Simulation summary

## Ge(100)-(2×1):Cl with one Cl per dimer atom, etch step (*Ge)2(*GeCl)GeCl + HF(g) → (*Ge)2GeClF + *GeHCl (HF breaking the Ge-Ge dimer bond), A$_{cell}$ = 1.28 nm²
transition-state theory on rev-vdW-DF2//r2SCAN+rVV10 results
remark: r2SCAN+rVV10 missed its lab check on barriers
base-10 logarithm of the first-order rate constant in s⁻¹ for reaction of the adsorbed reactant at 25 °C: -9.9
base-10 logarithm of the first-order rate constant in s⁻¹ for reaction of the adsorbed reactant at 250 °C: -0.3